Calculated properties

crystal, symmetry, method, result
BaCu5As3, Cmcm, DFT (r2SCAN), volume 17.2 Å³ per atom
tetragonal ZrGe2O6, P4_2/mnm, DFT (r2SCAN), density 5.85 g/cm³; energy above competing phases 124 meV/atom; cohesive energy 5.74 eV/atom
Ta2Co21B6, Fm-3m, DFT (r2SCAN), density 9.69 g/cm³; energy above competing phases 10 meV/atom; cohesive energy 5.46 eV/atom; states at Fermi level 0.72 per eV per atom
rhombohedral BaSr7MnTi7O24, R3m, hybrid DFT (HSE06), theoretical band gap 3.31 eV
(001) orthorhombic Y2MnS4 surface, Cmc2_1, DFT (r2SCAN), surface energy 0.71 J/m²
orthorhombic NaPtPb2, Cmcm, DFT (r2SCAN), density 10.54 g/cm³; energy above competing phases -43 meV/atom; cohesive energy 3.44 eV/atom; states at Fermi level 0.34 per eV per atom
cubic Rb2NaAsF6, Fm-3m, hybrid DFT (HSE06), theoretical band gap 5.99 eV
monoclinic Ba2O(OH)2, C2/m, hybrid DFT (HSE06), theoretical band gap 4.36 eV
hexagonal Sc4SbS3, P6_3/mmc, DFT (r2SCAN), bulk modulus 95 GPa
Mn3GeO6, R3, r2SCAN+U, theoretical least direct gap 1.32 eV
orthorhombic Mg2ZnS3, Cmc2_1, r2SCAN+rVV10, volume 21.4 Å³ per atom
cristobalite-type boron orthophosphate, I-4, "diffusion Monte Carlo on cohesion (with LDA's fixed nodes, against r2SCAN)", correction by diffusion Monte Carlo to the cohesive energy -0.01 eV per atom